detailed balance with unit sticking on r²SCAN+rVV10//rev-vdW-DF2 gives AlH(CH₃)₂* on Al/Ir-terminated IrAl(110) (remark: the same calculation in rev-vdW-DF2 missed its lab check on binding energies; a bond is so stretched that an adsorbate may be little more than its pieces) a log10(k_d/s⁻¹) for desorption at 200 °C of -16.6, a log10(k_d/s⁻¹) for desorption at 300 °C of -10.8 and a log10(k_d/s⁻¹) for desorption at 400 °C of -6.8.

scalar-relativistic ωB97M-V gives a pair of neutral Be and Ir atoms in vacuum (lowest state identified, atoms colliding head-on, vs. initial relative kinetic energy) (remark: not checked against measurements; lacks spin-orbit coupling, which matters here) a minimum interatomic separation R_min in a collision at 1 eV of 1.462 angstrom, a minimum interatomic separation R_min in a collision at 3 eV of 1.387 angstrom, a minimum interatomic separation R_min in a collision at 10 eV of 1.236 angstrom, a minimum interatomic separation R_min in a collision at 30 eV of 1.027 angstrom and a minimum interatomic separation R_min in a collision at 100 eV of 0.790 angstrom.

r²SCAN gives Hf on Y's site in cubic Y2O3 [Ia-3] (in its lowest form at each charge) (remark: not checked against measurements) a relaxation volume ΔV_rel of the -1 charge state, Fermi energy at the valence band edge of -1.0 Å^3, a relaxation volume ΔV_rel of the -1 charge state, Fermi energy at the conduction band edge of -5.4 Å^3, a min. slope of formation energy vs. (001) biaxial tensile strain across orientational variants of the defect, q = -1, E_F = VBM of 2 meV/%, a maximum dE_f/dε over defect orientations for biaxial tensile strain in the (001) plane, q = -1, E_F at the VBM of 14 meV/%, a dE_f/dε for uniaxial stress ∥ [110] (ε > 0 in tension, q = -1, E_F = E_VBM, min. over orientations) of -32 meV/% and a strain coefficient of the formation energy (tension positive) for uniaxial loading along [110] with free lateral relaxation, most positive over orientations, charge -1, Fermi level at E_V of 43 meV/%.

RPBE ΔSCF on r²SCAN+rVV10 geometries predicts that a surface Ti atom (bonded to 5 N, and to O of the adsorbate; 0.1 Å below the adsorbate-free surface's top heavy atom; one of 2 alike) beside the adsorbed product of the step Ru(dmbd)(CO)3 → Ru(dmbd)(CO)2* + CO* (dmbd = 2,3-dimethylbutadiene) on pristine TiN (100) facet (coverage 0.86 × 10¹⁴ cm⁻²) (remark: its lab check passed, but had no case like this; its calibration, in a metal, may not carry over; the product may have lower forms) has a Ti 2p3/2 core-level binding energy relative to E_F (calibrated against one experimental peak) of 454.92 eV.